Calculated properties

Compound	Space group	Theory	Superconducting Tc within the isotropic approximation to Eliashberg theory [K]
hexagonal Ti₄AlCO₂	P6₃/mmc, no. 194	isotropic Eliashberg theory in r2SCAN	2.9
tetragonal CaNi₄In₆	I4̄2m, no. 121	isotropic Eliashberg theory in r2SCAN	0.0
tetragonal Zr₄In₅	I4/mmm, no. 139	isotropic Eliashberg theory in r2SCAN	6.2
orthorhombic Zr₃Co₃Tl	Cmcm, no. 63	isotropic Eliashberg theory in PBEsol	1.8